Simulation summary

Ni3Co3FeMn in P-4m2, no. 115, under biaxial strain of +2% in the (001) plane
functional: GGA-PBEsol
magnetic moment: 1.48 μB/atom

Ti2MoNiSi4 in Pm
functional: GGA-PBEsol
formation energy: -0.55 eV/atom

TiHfS4, atomically thin sheet, under an in-plane biaxial strain of +1%
functional: revTPSS
ionization potential: 6.26 eV

ZrWS2Se2 in Pm
functional: PBE+D3(BJ)
computed band gap: 0.00 eV